First-principles data

[PBEsol] hexagonal vanadium disilicide (VSi2) in P6_222, randomly distributed Si vacancies, Si-site fraction 18%, overall site fraction 12.2/100 (remark: the lattice partly rebuilt itself on relaxing; a cell changed shape, which a film might not allow): typical V–V nearest-neighbor distance = 2.91 Å, typical nearest-neighbor distance from V to Si = 2.43 Å, typical Si–Si nearest-neighbor distance = 2.44 Å
[PBEsol] tetragonal vanadium trialuminide (Al3V) in I4/mmm, chemical (antisite) disorder, D0_22 phase, LRO parameter η = 0.00, 1 = fully ordered, 0 = fully disordered (remark: a cell changed shape, which a film might not allow): typical V–V nearest-neighbor distance = 2.61 Å, typical nearest-neighbor distance from V to Al = 2.65 Å, typical Al–Al nearest-neighbor distance = 2.69 Å